Computed values

When a pair of substitutional silicon (replacing aluminum) and interstitial nitrogen atoms in Al (aluminium) (Fm-3m) (108-site cell, 1.78 Å separation, no common host neighbours, N with 3 Al neighbours) is calculated with r2SCAN, the d_min(N-Al) is 1.89 Å.

We ran r2SCAN on the N interstitial in PtAl2 (platinum dialuminide) (Fm-3m) (lowest-energy site, N coordinated by 4 Al and 1 Pt) and found that its d_min(N-Al) is 2.00 Å, its d_min(N-Pt) is 2.06 Å and its separation of the nitrogen atom from the closest ideal N-neighboring platinum lattice site is 1.47 Å.

When the CsCl-type RuAl Σ3 (112)[1-10] symmetric tilt boundary with interstitial N (solute coverage 4.59 atoms/nm²) is calculated with r2SCAN, the closest N-Al approach is 1.96 Å, the closest N-Ru approach is 2.00 Å, the net Bader charge of the N solute atom is -1.67 e and the change in grain boundary normal expansion with respect to the clean boundary is 0.25 Å.